First-principles data

DD-PBE0 on HSE06 geometries run on rutile titania (No. 136), Tc substituting for Ti (Tc_Ti), charge -1, spin 1, about D2h symmetry, nucleus: O with 3 Ti at 1.92 to 2.02 Å, 3.5 Å from the atom with the most spin, mean of 4 alike finished: a_iso(¹⁷O) = 0.45 MHz, anisotropic part b of the ¹⁷O hyperfine interaction (A∥ = a_iso + 2b) = -0.14 MHz, C_Q(¹⁷O) = 1.54 MHz, Voronoi spin population of the atom = -0.001 electrons
HSE06 run on m-zirconium oxide, complex formed by Cl substituting for O and Nb substituting for Zr (Cl_O–Nb_Zr), charge +1, spin 1/2, on the O site with 3 Zr at a mean 2.09 Å, about C1 symmetry, nucleus: O with 1 Nb at 2.10 Å and 3 Zr at 2.17 to 2.27 Å, 2.1 Å from the atom with the most spin finished: a_iso(¹⁷O) = -2.25 MHz, anisotropic part b of the ¹⁷O hyperfine interaction (A∥ = a_iso + 2b) = -3.71 MHz, C_Q(¹⁷O) = 1.03 MHz, EFG asymmetry (V_xx − V_yy)/V_zz = 0.31, Voronoi spin population of the atom = 0.025 electrons, site-projected net spin of p character (PAW sphere) = 0.006 electrons
DD-PBE0 on HSE06 geometries run on theta-aluminium oxide, complex formed by Ga substituting for Al and Si substituting for Al (Ga_Al–Si_Al), charge 0, spin 1/2, on the Al site with 4 O at a mean 1.77 Å and the Al site with 4 O at a mean 1.77 Å, about C1 symmetry, nucleus: O with 1 Ga at 1.90 Å and 3 Al at 1.91 to 1.94 Å, 3.37 Å from the atom with the most spin (remark: this charge is never the stable one) finished: a_iso(¹⁷O) = -79.8 MHz, anisotropic part b of the ¹⁷O hyperfine interaction (A∥ = a_iso + 2b) = -8.31 MHz, C_Q(¹⁷O) = -1.70 MHz, Voronoi spin population of the atom = 0.059 electrons
DD-PBE0 on HSE06 geometries run on monoclinic hafnium dioxide, Pb substituting for Hf (Pb_Hf), charge -1, spin 1/2, about C1 symmetry, nucleus: O with 2 Hf at 1.99 to 2.08 Å and 1 Pb at 2.16 Å, 2.16 Å from the atom with the most spin (remark: this charge is never the stable one) finished: a_iso(¹⁷O) = -60.5 MHz, anisotropic part b of the ¹⁷O hyperfine interaction (A∥ = a_iso + 2b) = -16.3 MHz, C_Q(¹⁷O) = -1.94 MHz, Voronoi spin population of the atom = 0.097 electrons